{"formula": "orthorhombic Zn3Zr2 (001) surface", "sg": "#63", "case": "t_film = 6.3 Å", "xc": "r²SCAN+SOC", "work function [eV]": 4.1}
{"formula": "rhombohedral Ga7N3SbAs3", "sg": "#146", "xc": "HSE", "energy of mixing from Ga7N3As4 and Ga7N3Sb4 in the R3 structure [meV/atom]": 15.87}
{"formula": "diindium pentatelluride(II)", "case": "two-dimensional structure, 1 ML", "xc": "PET-MAD-S 1.6+D3(BJ) (machine-learned potential)", "formation energy [eV per atom]": -0.2}
{"formula": "FeCu8", "sg": "I4/mmm", "case": "(100) surface, 7.6 Å film", "xc": "HSE12", "remark": "not the ground state", "density of states within about 0.2 eV of the Fermi level [states/eV per atom]": 0.305, "largest spin moment on one atom [μB]": 3.565}
{"formula": "monoclinic WTaS2Se2", "sg": "#8", "case": "two-dimensional structure, 1 ML", "xc": "r²SCAN+D3(BJ)", "mean distance to the nearest neighbour [Å]": 2.464, "height between the outermost atoms [Å]": 3.230, "lattice constant a [Å]": 3.323, "lattice constant b [Å]": 5.768}
{"formula": "hexagonal Pd3Fe", "sg": "#194", "case": "Cu-for-Fe substitution (Cu_Fe), 1-in-6 replacement", "xc": "PET-OMat-S (machine-learned potential)", "substitution energy [eV]": 0.1}
{"formula": "rhombohedral PdPt2Co (11-20) surface", "sg": "#166", "case": "t_film = 5.4 Å", "xc": "HSE", "work function [eV]": 5.0}
{"formula": "SnSr2", "case": "film with its surfaces parallel to the (001) planes, thickness ≈ 10 Å, Eu substituted for the outermost Sr", "xc": "HSE", "theoretical band gap [eV]": 0.5}
{"formula": "orthorhombic ordered Rb0.5K0.5C", "sg": "#62", "case": "Ba-for-Rb substitution (Ba_Rb), 1-in-8 replacement", "xc": "HSE", "lattice constant a [Å]": 7.860, "lattice constant b [Å]": 5.722, "lattice constant c [Å]": 9.048, "mean distance from the doped site to its 6 nearest neighbours [Å]": 3.062, "change in volume per atom [%]": -0.847}
{"formula": "hexagonal BiAuSr", "sg": "#194", "case": "neutral vacant Au site (Va_Au), supercell of 24 atoms", "xc": "rMS-RPBEl", "theoretical gap between filled and empty levels [eV]": 0.000}
{"formula": "monoclinic ordered Sr0.5Ca1.5AuZn3", "sg": "#6", "xc": "PET-OMat-S (machine-learned potential)", "shear modulus (Hill average) [GPa]": 17.99, "Young's modulus (Hill average) [GPa]": 47.43, "highest zone-centre vibration of the computed cell [cm⁻¹]": 177.4, "Poisson's ratio (Hill average)": 0.319, "longitudinal speed of sound in a polycrystal [km/s]": 3.316, "transverse speed of sound in a polycrystal [km/s]": 1.712}
{"formula": "cubic AlCuIrNb", "sg": "#216", "xc": "PET-OMat-S+D3(BJ) (machine-learned potential)", "volume [Å³ per atom]": 14}
{"formula": "tetragonal ordered TiIrCoGa0.5Al0.5", "sg": "#115", "case": "neutral Co antisite on the Ti site (Co_Ti) (site 2 of 2), supercell of 32 atoms", "xc": "GGA-PBEsol", "density of states within about 0.4 eV of the Fermi level [states/eV per atom]": 0.552, "spin polarisation near the Fermi level [%]": 18.51, "net spin moment of the cell [μB]": 9.007, "largest spin moment on one atom [μB]": 1.184}
{"formula": "MnAlB", "sg": "C2/m", "case": "(010) surface, 7.3 Å film", "xc": "GGA-PBEsol", "work function [eV]": 4.6}
{"formula": "orthorhombic MnCrTa4", "sg": "#38", "xc": "r²SCAN", "volume [Å³ per atom]": 16}
{"formula": "CoP2O7", "sg": "C2", "xc": "BEEF-vdW", "remark": "doubtful: the moment doesn't fit the electron count, so bands are partly filled on this k-mesh", "largest spin moment on one atom [μB]": 3.074}